Computed values

compound & symmetry & functional & volume [Å³/atom] \\
\hline
Al₄ZnTi₅ & P4/mmm & DFT-LDA & 15.1 \\